ωB97M-V/SMD//B3LYP-D4 run on HF-mediated scission of the Si–O bond of Si(C6H5)(OH)2-OSiH3, a cluster model of a low-κ film or a silane monolayer, in water, extra explicit waters: 3, etchant: 1 M, mechanism: associative (remark: this method missed its lab check) finished: reactant-complex free energy at 25 °C, referenced to the free reactants = 12.5 kJ/mol, Gibbs free energy of the first transition state (Si-F bond formation) relative to the separated reactants at 25 °C = 52.4 kJ/mol, G(first intermediate, adduct) − G(separated reactants) at 25 °C = 44.4 kJ/mol, ΔG of the second intermediate vs. separated reactants (adduct, 25 °C) = 36.7 kJ/mol, Gibbs free energy of TS3 (Si-O bond cleavage) relative to the separated reactants at 25 °C = 39.1 kJ/mol, ΔG of the product complex vs. separated reactants (25 °C) = 7.6 kJ/mol